Computed values

Task: estimate the time-dependent LDA result for the molybdenum boride Mo$_{3}$B$_{2}$ (space group Cmmm, no. 65).
Answer: main peak of electron energy loss by TDDFT 25.9 eV